DFT results

crystal & space group & system & method & magnetic moment [μB/atom] \\
\hline
mawbyite (H2PbFe2As2O10) & - & ferromagnetic order & DFT (r2SCAN) & 0.59 \\
orthorhombic K2 O18 V1 W5 & No. 65 & - & DFT (r2SCAN) & 0.03 \\